## Cs3H2F in P-3m1, neutral H monovacancy (V_{H}), 24-atom supercell, elemental reference states
DFT (r2SCAN) results
defect formation energy: 0.93 eV

## InAl5P5Sb in Cm, neutral Sb antisite on the Al site (Sb_{Al}) (site 4 of 5), 36-atom supercell, elemental reference states
DFT-LDA results
remark: doubtful: it includes the strain energy of another functional's geometry
defect formation energy: 2.10 eV

## LaBiAl2O6 in R3, neutral La antisite on the Al site (La_{Al}) (site 2 of 2), 40-atom supercell, elemental reference states
MACE-MPA-0+D3(BJ) (machine-learned potential) results
defect formation energy: 3.34 eV

## Mg3Pb4S3Se4 in R3m, neutral Pb antisite on the Mg site (Pb_{Mg}) (site 3 of 3), 42-atom supercell, elemental reference states
DFT-LDA results
remark: doubtful: it includes the strain energy of another functional's geometry
defect formation energy: 1.27 eV